Computed values

[transition-state theory on rev-vdW-DF2//r²SCAN+rVV10] clean Mo(110) surface, reaction [O]* + Mo(CO)6 → [O]Mo(CO)5* + CO at a full inhibitor layer of pivalic acid (bound by tBuCOOH → C5H9O* + O* + ½ H2; 2.6 per nm²), 1.54 nm² supercell, gas pressure 10 Pa (remark: not checked against measurements; no saddle was found; the products lie above the transition state; with estimated vibrations): log10 of the forward rate per site in s⁻¹, ignoring the reverse reaction (250 °C) = -12.3
[transition-state theory on optB88-vdW//r²SCAN+rVV10] clean Ru(0001) surface, AlCl3 adsorbed on a full inhibitor layer of butanethiol (bound by BuSH → C4H9S* + ½ H2; 5.7 per nm²), less one molecule per cell,, 1.57 nm² supercell, gas pressure 10 Pa (remark: not checked against measurements; with estimated vibrations): log10 of the equilibrium fractional coverage by the intact molecule, ignoring reactions (250 °C) = 0.0